According to GGA-PBE, the (10-10) CdZnS2 surface (space group P6_3mc, #186) (6.9 Å thick film) has a specific surface energy of 0.37 J/m².
According to PET-OMat-S (machine-learned potential), the (1 1 0) TiAuCu2 surface (space group P4/mmm, #123) (8.9 Å thick film) has a specific surface energy of 1.32 J/m².
At the PET-OMAD-S (machine-learned potential) level, the (1 0 0) D022 NbGa3 surface (7.7 Å thick film) shows a specific surface energy of 1.57 J/m².
At the PET-OMAD-S (machine-learned potential) level, the (110) surface of CsLiCrO4 (space group F-43m) (5.8 Å film) shows a specific surface energy of 0.19 J/m².